rhombohedral AlB2In2N5 [R3m, #160] / DFT-r2SCAN / mass density: 5.487 g/cc / average nearest-neighbor distance: 1.739 Å / lattice constant a: 3.078 Å / cell length c: 38.55 Å / mean Al-site bond distance (CN = 4): 1.875 Å
tetragonal Co2SnZr2 [P4/mbm, #127] / DFT-r2SCAN / volume: 16.8 Å3/atom
tetragonal NiPd4Pt5 [P4/mmm, #123] / DFT (LDA) / DOS near E_F (about ±0.2 eV): 1.820 states/eV per atom / maximum spin magnetic moment on a single atom: 0.000 μB
tetragonal CuPd2Sn [P4/mmm, #123] / MS2 / calculated VBM–CBM gap: 0.00 eV
orthorhombic Hf3O9Pb2Sn [Cmmm, #65] / MACE-MPA-0 (machine-learned potential) / volume: 14.3 Å3/atom
rhombohedral GaInO6ScTi [R3, #146], using the ScInGaCrO6 cell parameters / DFT-r2SCAN / magnetic moment: 0.10 μB per atom
monoclinic FeSi2Ti2 [C2/m, #12], -3% isotropic strain within the (001) plane / DFT-PBEsol / calculated VBM–CBM gap: 0.00 eV
tetragonal Al5Ni4Pt [P4/m, #83] / SevenNet-l3i5 (machine-learned potential) / volume: 12.6 Å3/atom
orthorhombic Al8NbNi2 [Immm, #71], +1.5% isotropic strain within the (100) plane / PBEsol+DMFT / largest lasting magnetic moment of any d shell in the paramagnetic regime: 0.108 μB / maximum equal-time d-shell moment: 1.720 μB / quasi-particle mass in units of the bare band mass: 1.091
Fe2Ru9Au [P4/mmm] / PET-OMat-S (machine-learned potential) / B_0: 245 GPa
orthorhombic Co4FeNi3 [Pmm2, #25] / DFT-PBEsol / minimum optical phonon frequency ω_min at the Γ point (imaginary modes negative): 81.87 cm⁻¹
orthorhombic Nb6TaZr [Amm2, #38], under +3.6% shear between [001] and [010] / AM05 / DOS near E_F (about ±0.2 eV): 1.519 states/eV per atom